Computed values

Q: What does r²SCAN+rVV10 give for AgTe₅ (space group Cmcm)?
A: The ε2^inter(3 eV) is 3.6 and the ε2^inter(5 eV) is 2.9.

Q: What does r2SCAN give for ScPdAg2 (space group F-43m)?
A: The mean Sc Bader volume is 10.9 Å^3, the mean Pd Bader volume is 21.1 Å^3 and the mean Ag Bader volume is 19.0 Å^3.

Q: What does r2SCAN give for ZnCuY₂ (space group P4/mmm)?
A: The wavelength at the reflectance minimum is 410 nm and the reflectance at the local minimum of the reflection spectrum is 38 %.

Q: What does r2SCAN give for WLaON₂ (space group P2₁/c)?
A: The E_form is -1.84 eV per atom.

Task: estimate the r²SCAN+rVV10 result for Cs2RbO (space group C2/m).
Answer: mean Cs Bader volume 56.0 Å^3, mean Rb Bader volume 65.7 Å^3 and mean O Bader volume 20.4 Å^3

Task: estimate the r2SCAN result for MgZn2-type Tc₂Tm.
Answer: ε2^inter(3 eV) 18 and ε2^inter(5 eV) 8.2

Q: What does r2SCAN give for Mg4Rh (space group I4/m)?
A: The ε1 at 633 nm is -1.6 and the imaginary part of the relative permittivity at 633 nm is 15.

Q: What does r2SCAN give for FeAsO (space group P21/c)?
A: The Fe 3d projected DOS at the Fermi level (states/eV per Fe atom) is 0.36, the As 4s projected DOS at the Fermi level (states/eV per As atom) is 0.020, the As 4p projected DOS at the Fermi level (states/eV per As atom) is 0.14 and the O 2p projected DOS at the Fermi level (states/eV per O atom) is 0.075.

Task: estimate the r²SCAN+U result for NpY₃Rb₃O₈ (space group R3̄m).
Answer: mean Rb Bader volume 24.9 Å^3, mean Y Bader volume 13.1 Å^3, mean Np Bader volume 16.6 Å^3 and mean O Bader volume 17.3 Å^3

Task: estimate the r²SCAN shifted to the HSE06 gap result for Mo₂Na₂O₇ (space group Cmce).
Answer: long-wavelength refractive index 1.96, electronic contribution to the dielectric constant 3.83, refractive index at 589 nm 2.01, zero-frequency electronic birefringence Δn(0) 0.093, double refraction for 589 nm light 0.104 and Abbe coefficient 24

Q: What does r²SCAN+rVV10 shifted to the HSE06 gap give for TlPCl₃ (space group P1̄)?
A: The long-wavelength refractive index is 2.11, the electronic contribution to the dielectric constant is 4.46, the zero-frequency electronic birefringence Δn(0) is 0.559, the double refraction for 589 nm light is 3.308, the direct absorption edge (α = 1 μm⁻¹) is 2.07 eV and the calculated excess of the optical onset over the energy gap is 0.03 eV.

Q: What does r2SCAN give for BaPdO₅As (space group C2/c)?
A: The volume is 15.4 A^3/atom.